We ran DFT (PBE) on RuTiSr2O6 in P4/mmm, No. 123 and found that its E_form is -2.49 eV per atom.
We ran DFT (r2SCAN) on a sheet of NbSSe (remark: doubtful: it includes the strain energy of another functional's geometry) and found that its E_form is -1.09 eV per atom.
When CaCdCl4 in C2/m is calculated with revPBE+D3(BJ) (remark: doubtful: it includes the strain energy of another functional's geometry), the E_form is -1.87 eV per atom.
When Ga2InN2Sb in Imm2, No. 44 is calculated with MACE-MPA-0 (machine-learned potential), the E_form is -0.08 eV per atom.
When B1 AlP is calculated with PET-OMAD-S (machine-learned potential), the E_form is -0.37 eV per atom. Measurements on AlP (F-43m) find a formation enthalpy of -164.5 kJ/mol (298 K, relative to white phosphorus).
When cubic HfSrO3 in Pm-3m, No. 221 is calculated with MACE-MPA-0 (machine-learned potential), the E_form is -3.52 eV per atom. Experimentally, HfSrO3 (Pnma) has a formation enthalpy of -426.26 kcal/mol (298 K).
When ordered Ga0.75Al0.25P0.5As0.5 in Cm, No. 8 is calculated with rSCAN (remark: doubtful: it includes the strain energy of another functional's geometry), the E_form is -0.53 eV per atom.
When Al2Fe4WV in P4/mmm, No. 123 (1/1 superlattice) is calculated with DFT (PBE) (remark: doubtful: it includes the strain energy of another functional's geometry), the E_form is -0.29 eV per atom.
We ran DFT-LDA on Ga4PAsBiSb in Cm, No. 8 (2/2 superlattice) (remark: doubtful: it includes the strain energy of another functional's geometry) and found that its E_form is -0.11 eV per atom.
We ran DFT (PBEsol) on InAg in C2/m, No. 12 and found that its E_form is 0.01 eV per atom.
We ran DFT (PBE) on ordered Hf0.5Ti0.5TaN2 in Pmm2, No. 25 (2/2 superlattice) and found that its E_form is -1.38 eV per atom.
When ZnPdTiHf in P4/mmm, No. 123 (4/4 superlattice) is calculated with DFT (PBEsol), the E_form is -0.39 eV per atom.
When ordered Ta0.5Nb0.5N in Imm2, No. 44 (3/3 superlattice) is calculated with MACE-MPA-0 (machine-learned potential), the E_form is -0.99 eV per atom.
We ran DFT (PBE) on ordered NiPtGe0.5Si1.5 in Pm, No. 6 (1/1 superlattice) and found that its E_form is -0.53 eV per atom.
We ran DFT (PBEsol) on Al2NP in R3m, No. 160 (remark: doubtful: it includes the strain energy of another functional's geometry) and found that its E_form is -0.69 eV per atom.
When ordered Hf0.5Zr0.5Se0.5Te1.5 in P3m1, No. 156 (1/1 superlattice) is calculated with DFT-LDA (remark: doubtful: it includes the strain energy of another functional's geometry), the E_form is -0.97 eV per atom.
We ran DFT (PBEsol) on SrO2 in Cmcm and found that its E_form is -1.98 eV per atom. When SrO2 (I4/mmm) is measured, the formation enthalpy is -153.6 kcal/mol (298 K).
When ThNCl in P4/nmm, No. 129 is calculated with DFT (PBEsol), the E_form is -2.22 eV per atom.
When In3PAs2 in Imm2, No. 44 is calculated with DFT-LDA, the E_form is -0.22 eV per atom.
We ran DFT (PBE) on Ta2CN in Pmm2 and found that its E_form is -0.72 eV per atom.
We ran PBE+D3(BJ) on ordered Ga0.5Al0.25In0.25As0.5Sb0.5 in Pm, No. 6 (1/1 superlattice) (remark: doubtful: it includes the strain energy of another functional's geometry) and found that its E_form is -0.18 eV per atom.
When WHfC in P3m1, No. 156 is calculated with DFT (PBEsol), the E_form is -0.47 eV per atom.
When NiCoHf in Imma, No. 74 (1/1 superlattice) is calculated with DFT (r2SCAN) (remark: doubtful: it includes the strain energy of another functional's geometry), the E_form is -0.35 eV per atom.
When NiPtGe2 in Pmn21, No. 31 is calculated with SevenNet-l3i5 (machine-learned potential), the E_form is -0.42 eV per atom.
When Al2ZnNa6 in C2/m, No. 12 is calculated with DFT (r2SCAN) (remark: doubtful: it includes the strain energy of another functional's geometry), the E_form is 0.09 eV per atom.
We ran MACE-MPA-0 (machine-learned potential) on Al2GaIn3Sb6 in P-4m2, No. 115 and found that its E_form is -0.14 eV per atom.
When a sheet of PtSSe is calculated with rSCAN (remark: doubtful: it includes the strain energy of another functional's geometry), the E_form is -0.41 eV per atom.
When α-ThSi2-type LaSi2 in I41/amd, No. 141 is calculated with DFT (PBE), the E_form is -0.67 eV per atom. Experiment gives it a formation enthalpy of -44.4 kcal/mol, or -0.642 eV/atom (298 K).
When a sheet of Bi2Te2Se is calculated with PET-MAD-S 1.6+D3(BJ) (machine-learned potential), the E_form is -0.30 eV per atom.
We ran DFT-LDA on LaYNi2C4 in Pmm2 (1 + 1 superlattice) (remark: doubtful: it includes the strain energy of another functional's geometry) and found that its E_form is -0.31 eV per atom.
When GaScCu2O4 in P-3m1, No. 164 (1/1 superlattice) is calculated with MACE-MPA-0 (machine-learned potential), the E_form is -1.97 eV per atom.
We ran DFT (r2SCAN) on Ni2PtPdCo2 in P3m1, No. 156 (2/2 superlattice) (remark: doubtful: it includes the strain energy of another functional's geometry) and found that its E_form is 0.04 eV per atom.